Computed values

the reaction Mo(CH2CHCHCH2)3* → Mo(CH2CHCHCH2)2(CH2CHCCH2)* + H* on Mo(110) precovered with 11.4 H per nm² (1.75 nm² cell) was studied in RPBE//rev-vdW-DF2, where its E_TS − E(gas-phase reactant) equals 0.73 eV.